1. La₄Pt₄MgIn [P4/m, #83]: GGA-PBEsol (remark: doubtful) alloy formation enthalpy from the P4/mbm parent compounds La₂Pt₂In and La₂Pt₂Mg -0.051 meV per atom